DFT results

compound; system; method; remark; result
NiO2 (nickel dioxide); two-dimensional crystal, two layers, turned 180°, O over O; HSE06+D3; -; "computed minimum direct energy gap 3.020 eV; binding energy per unit area between the two layers 0.194 J/m^2"
At2Pb; two-dimensional crystal, two layers, parallel, At over Pb; HISS+SOC; -; computed minimum direct energy gap 1.179 eV
PbSeTeZn; two-dimensional crystal, two layers, turned 180°, Se over a hollow; HISS; -; computed minimum direct energy gap 1.895 eV
GaInSSe2; two-dimensional crystal, two layers, turned 180°, Se over In; HSE06+D3(BJ); doubtful: the run may have ended in a false, metastable or unconverged electronic or spin state; computed minimum direct energy gap 0.323 eV
LuOBr (lutetium oxybromide); two-dimensional crystal, two layers, parallel, Br over O; rVV10; -; computed minimum direct energy gap 3.697 eV
MgO6Si2Sn; two-dimensional crystal, two layers, parallel, Sn over Mg; HSE12; -; computed minimum direct energy gap 2.840 eV
SnHgSe2; sheet, two layers, parallel, Se over Se; EV93; doubtful: the gap is so narrow that the bands may be crossed or inverted; computed minimum direct energy gap 0.068 eV
BSe (boron monoselenide); two-dimensional crystal, two layers, parallel, Se over B; LDA; -; computed minimum direct energy gap 2.888 eV